Q: What does DFT (r2SCAN) give for BiNiO(AsO$_{4}$) (space group P$\bar{1}$)?
A: The computed bandgap is 2.8 eV.